First-principles data

hexagonal ZnTiO₃(101̄4) | r²SCAN+U+rVV10 | surface energy 1.14 J/m2